Simulation summary

- a-InGaZnO$_4$ at a low density of 5.24 g/cm³, O atom (bonded to 2 In and 1 Ga; 3.13 Å from the defect) at an O vacancy holding one H (charge -1; as H on metal; the missing O was bonded to 2 In and 2 Zn; nearest metals Zn at 2.1 Å, In at 2.2 Å, In at 2.3 Å, Zn at 2.3 Å and Ga at 3.4 Å): LAK on r2SCAN geometries (remark: such values missed their lab check; a learned potential made the glass; it may ionize in a larger cell; metals trap two of the electrons, and in HSE06 such forms are almost never as stable as charge +1) nuclear quadrupole coupling constant C_Q of ¹⁷O 4.44 MHz
- amorphous Al2O3 with 7.2 OH per nm², reaction InMe3 → InC2H6* + CH3* (InMe3 = trimethylindium), 1.11 nm² cell: r2SCAN+rVV10 (remark: one patch of a glass that a learned potential made; the slab has a lower form) d$_{TS}$(In–C) of the bond cleaved in the reaction 2.27 Å, TS imaginary frequency (lower bound) 73 1/cm
- Si0.5Ge0.5(100)-(2×1), with one H on each dimer atom, after replacing 4.9 H per nm² by F, 1.23 nm² cell: r2SCAN+rVV10 (remark: a rebuilt layer, which a real surface needn't reach; one random arrangement of the alloy) number of broken back bonds per cell 6
- amorphous SiO$_2$ with 4.1 OH/nm², reaction [C7H18NO2Si]* + Ru(tmm)(CO)3 → [C7H18NO2Si]Ru(tmm)(CO)2* + CO (Ru(tmm)(CO)3 = tricarbonyl(trimethylenemethane)ruthenium) at a full inhibitor layer of (3-aminopropyl)triethoxysilane (bound by APTES + H* → SiC7H18NO2* + C2H6O; 1.4 per nm²), less one molecule per cell,, 1.45 nm² periodic slab, gas held at 10 Pa: transition-state theory on r2SCAN+rVV10 (remark: not checked against measurements; an unconfirmed saddle; one patch of a glass that a learned potential made; the slab has a lower form; with estimated vibrations) log10(A / s⁻¹) for the reaction from the adsorbed state at 250 °C 11.9, log10 of the first-order rate constant for reaction of the adsorbed species, in s⁻¹, at 250 °C -10.0
- Ni(NO) on Ni/Si-terminated NiSi(111): rev-vdW-DF2 (remark: some starts fell apart, so it may be short-lived) q$_{Bader}$(ads) -0.23 e, adsorbate-induced work function change, one adsorbate per 1.16 nm² 0.00 eV, highest-frequency harmonic mode of the adsorbate 1785 1/cm
- rutile germanium(IV) oxide, Ge vacancy, charge state -4, free-carrier scattering neglected, defect concentration 1 × 10²⁰ cm⁻³, directionally averaged: HSE06 (partly with r2SCAN force constants) + T-matrix and Boltzmann transport (remark: the same calculation in r2SCAN missed its lab check on dopants that give free carriers; the defect's scattering is probably a little low; the change in the bonds probably reaches beyond the atoms calculated; a lower structure may have been missed; this charge state may not be the stable one) lattice thermal conductivity κ$_L$ at room temperature for a boundary mean free path of 20 nm 11.3 W/m·K, lattice thermal conductivity κ$_L$ at room temperature for a boundary mean free path of 100 nm 18.0 W/m·K, lattice thermal conductivity κ$_L$ at room temperature for a boundary mean free path of 1000 nm 26.7 W/m·K
- amorphous HfO2, one He atom: rev-vdW-DF2 on r2SCAN+rVV10 geometries (remark: not checked against measurements; a learned potential made the glass; in some cells the top is approximate, as no saddle converged) median of E$_{TS}$ − E$_{gas}$ for permeation over 5 cells (TS: highest point of the easiest path through the glass, gas: free-gas reference state) 2.14 eV, 5-cell median of the bottleneck energy on the easiest diffusion path through the glass, relative to the most stable site 1.57 eV
- product complex of the gas-phase reaction Ti(N(CH3)2)4 + cyclo[NHSiH2NHSiH2] → Ti(cyclo[NSiH2NHSiH2])(N(CH3)2)3 + HN(CH3)2, singlet; second reactant: a molecular model of a silazane ring of two Si; surface modeled: silicon nitride: PW6B95-D3(BJ)//ωB97X-D3(BJ) (remark: not checked against measurements; a structure keeps a stray imaginary mode) H$_{rel}$ (298 K, separated reactants as zero) -75.7 kJ/mol
- hydrogen-terminated Si(111) surface, reaction Si3H8(g) + H* → SiH3* + Si2H6(g) (exchange with a surface group; the molecule's Si atom gives one of its own H atoms to the leaving group, and takes the surface's) at a surface Si atom, periodic surface cell, 1.15 nm²: transition-state theory on rev-vdW-DF2//r2SCAN+rVV10 (remark: not checked against measurements; a higher saddle may lie on the way) log10(rate/s⁻¹) per free site from the gas at 1 Torr, 400 °C -8.9, log10(rate/s⁻¹) per free site from the gas at 1 Torr, 600 °C -6.5, log10(rate/s⁻¹) per free site from the gas at 1 Torr, 800 °C -4.9, log10(rate/s⁻¹) per free site from the gas at 1 Torr, 1000 °C -3.7, log10 of the surface reaction rate constant in s⁻¹, starting from the adsorbed state, at 400 °C 0.1, log10 of the surface reaction rate constant in s⁻¹, starting from the adsorbed state, at 600 °C 2.9
- F⁻ attack on SiHF$_2$-H in water with cleavage of the Si–H bond, associative attack at 1 molar etchant, with 3 more water molecules included explicitly: ωB97M-V/SMD//B3LYP-D4 (remark: this method missed its lab check) reactant complex (RC) electronic energy relative to infinitely separated reactants -20.0 kJ/mol, electronic energy of the intermediate (IM, adduct) relative to the separated-reactant asymptote -84.5 kJ/mol, electronic energy of the second transition state relative to the separated reactants (Si-O forms, Si-H breaks and 3 H transfers) 6.1 kJ/mol, electronic energy of the exit-channel complex relative to the separated-reactant asymptote -153.1 kJ/mol
- an isolated pair of neutral Al and Ca atoms, lowest electronic state found, relative to the separate atoms: scalar-relativistic Hartree-Fock (remark: not checked against measurements) pair interaction energy at an interatomic distance of 1 Å 83.03 eV, pair interaction energy at an interatomic distance of 1.1 Å 56.89 eV, pair interaction energy at an interatomic distance of 1.2 Å 39.11 eV, pair interaction energy at an interatomic distance of 1.3 Å 27.33 eV, pair interaction energy at an interatomic distance of 1.4 Å 19.56 eV, pair interaction energy at an interatomic distance of 1.5 Å 14.35 eV
- MoO$_2$Cl/Mo$_3$Si(110) (Si-terminated): RPBE//rev-vdW-DF2 (remark: the same calculation in rev-vdW-DF2 missed its lab check) binding energy to the surface (negative if bound) -2.93 eV, ΔE$_{form}$ (ref. Mo(s), HCl(g), H$_2$O(g), H$_2$(g)) -1.63 eV
- decomposition SiICH3* → SiCH3* + I* over Si-terminated PtSi(011), indexed with b < a < c: harmonic transition-state theory on rev-vdW-DF2 (remark: this method missed its lab check on barriers) log10 of the forward rate coefficient in s⁻¹ at 200 °C 11.1, log10 of the forward rate coefficient in s⁻¹ at 300 °C 11.4, log10 of the forward rate coefficient in s⁻¹ at 400 °C 11.5, log10 of the site-normalized backward rate constant in s⁻¹ at unit coverages, 300 °C 7.7
- hcp Ru (10-11)[1-210] symmetric tilt grain boundary containing Hf, 1 solute atom per 0.66 nm²: DFT (PBEsol) (remark: only its sign in r2SCAN was checked against measurements) solute-induced change in the work of separation per solute atom in the Rice-Wang model, solute staying where cleavage leaves it (negative = embrittling) -0.44 eV
- reaction H2* → 2 H* on Si-terminated CoSi2(111) precovered with 8.1 Cl per nm², cell cross-section 1.12 nm^2: RPBE//rev-vdW-DF2 (remark: not checked against measurements; the surface itself rearranges) ΔE$_{rxn}$ (species adsorbed separately) -0.07 eV
- dissociation of aqueous [Ni(NH$_3$)(H$_2$O)$_5$]²⁺ into [Ni(NH$_3$)(OH)(H$_2$O)$_4$]⁺ and H⁺: ωB97M-V/C-PCM//B3LYP-D4 with no outer waters and a literature proton hydration energy (remark: the same calculation in ωB97M-V/SMD missed its lab check) pKa value at 25 °C 10.5